Formula, Case, Functional, Remark, Height h above the top non-H atom of the adsorbate-free slab [Å]
"HfO₂ (amorphous, 6.7 surface F per nm²)", "F atom (bonded to Cl; F-Cl 1.65 Å) of intact adsorbed ClF3, coverage 0.84 per nm²", r2SCAN+rVV10, "one small patch, and a learned potential made the glass; the surface is metastable, as it has a lower form; partly dissociated, with a bond stretched by over 18%; at best metastable, as a reacted form is lower", -0.1